{"formula": "Y2SiS", "sg": "I41/amd, no. 141", "xc": "PBEsol", "calculated energy gap [eV]": 0.00}
{"formula": "Fe3As(10-10) slab", "sg": "P63/mmc, no. 194", "case": "d_slab = 8.7 Å", "xc": "HSE06", "calculated energy gap [eV]": 0.00}
{"formula": "Sr2UNiO6", "sg": "Fm-3m, no. 225", "xc": "r2SCAN", "calculated energy gap [eV]": 1.14}
{"formula": "RbI2", "sg": "I4/mmm, no. 139", "xc": "DD-RSH-CAM", "calculated energy gap [eV]": 3.64}